Task: estimate the revPBE+D3 result for SnGeO4 (space group Pmn21).
Answer: hole conductivity effective mass (directional harmonic mean) 1.510 m_e